* gaseous ZrF4(PH3), name: tetrafluoro(phosphine)zirconium: binary-encounter-Bethe (BEB) theory on G0W0 levels//ωB97X-D3(BJ) (remark: not checked against measurements) total electron ionization cross section at 100 eV 12.8 Å², total electron ionization cross section at 200 eV 11.2 Å², total electron ionization cross section at 500 eV 7.09 Å², total electron ionization cross section at 1000 eV 4.44 Å²
* a-GeSe2, reaction Ge-Se + HF → Ge-F + H-Se of one molecule with one Ge-Se bond, scission of one 2.4 Å bond chosen for its low-energy product, with 4 Se around the attacked germanium and 2 Ge subtending 79° at the leaving selenium: r2SCAN+rVV10 (remark: this method missed its lab check on reaction energies; a learned potential made the glass) energy change on reaction, starting from the free gas and the gas-free glass (negative when favoured) -0.30 eV
* gas-phase ligand exchange CpRu(CO)2Et + GeH4 → CpRu(CO)2H + GeH3CH2CH3: transition-state theory with Eckart tunneling on PW6B95-D3(BJ)//ωB97X-D3(BJ) (remark: not checked against measurements; part of the path wasn't followed, so the barrier may be higher) log10(k∞/cm³ molecule⁻¹ s⁻¹) at 100 °C -40.1, log10(k∞/cm³ molecule⁻¹ s⁻¹) at 200 °C -34.4, log10(k∞/cm³ molecule⁻¹ s⁻¹) at 300 °C -30.7, log10(k∞/cm³ molecule⁻¹ s⁻¹) at 400 °C -28.0
* reaction Al(EtCp)Cl2* → Al(EtCp)Cl* + Cl* on Al/Ru-terminated RuAl(110): rev-vdW-DF2 (remark: this method puts whole depositions too far uphill; an adsorbate's ring lies on the surface, and has nearly left its metal) surface reaction energy ΔE, each adsorbate in its own cell 0.16 eV
* fluorinated α-Al2O3 (0001) surface with an F coverage of 10.2 nm⁻², ligand transfer F* + HCOOH → HCOO* + HF, which hands HCOO to a top Al atom (originally bonded to 2 O and 2 F), periodic surface cell, 1.37 nm² in area: ωB97M-V//r2SCAN+rVV10 (remark: not checked against measurements; the starting site has a lower form) adsorption energy of the unreacted molecule (negative = exothermic) -1.70 eV, reaction energy ΔE = E(separated products) − E(separated reactants) -0.41 eV, reaction energy from the separated reactants to the adsorbed products, before desorption -1.33 eV, desorption energy of the product molecule 0.92 eV
* pseudomorphic Si0.5Ge0.5 on Si(001), Ge atom (bonded to 3 Si at 2.41 to 2.65 Å and 1 Ge at 2.45 Å; 2.1 Å from the defect's centre; 0.9 Å into the Si0.5Ge0.5 from the interface) at a Ge vacancy (charge -2; 2.1 Å into the Si0.5Ge0.5 from the interface) in a stack: PBEsol ΔSCF on HSE06 geometries (remark: atoms' shifts narrowly missed their lab check; one small model of the interface) Ge 2p core-level shift (CLS) referenced to the same atom in the defect-free cell -0.76 eV, contribution of initial-state effects to the germanium 2p XPS shift compared with the same atom without the defect -0.67 eV, core-hole screening contribution to the Ge 2p shift with respect to the same atom in the absence of the defect -0.09 eV
* otherwise H-terminated Si(001)-(2×1), reaction I* + H* → HI(g) (recombinative desorption) at neighbouring atoms of two dimers in one row (Si-I and Ge-H), simulation box cross-sectional area: 2.36 nm2: RPBE//r2SCAN+rVV10 (remark: r2SCAN+rVV10 missed its lab check on barriers; no saddle was found) activation energy 2.43 eV
* (101) surface of α-cristobalite SiO2 with 4.9 Q³ silanols/nm², band of the Si-O stretch of OH bonded to Hf and Si (one mode per cell) at the reacting site after the step O-HfCl3* + H → O-HfCl2* + HCl (earlier: HfCl4 binds at O-H and loses Cl as HCl), computational cell 1.6 nm² in area: rev-vdW-DF2 (remark: such values missed their lab check in r2SCAN+rVV10; the product may have lower forms; less sure, as it couples to atoms that were held) band position (harmonic approximation) 779 1/cm